- cubic Al in Fm-3m, substitutional In on the Al site at the 1/2⟨110⟩ edge dislocation, slip vector 1/2⟨110⟩ on (111), line sense along ⟨112⟩, one defect per 9.8 Å of dislocation length: RPBE on PBEsol geometries (remark: the same calculation in r2SCAN missed its lab check) dislocation binding energy E_b (E_b > 0 means attraction) 0.41 eV